Computed values

beta-MnB(001), 4.1 Å thick film / DFT-PBEsol (remark: doubtful) / surface formation energy: 3.46 J m⁻²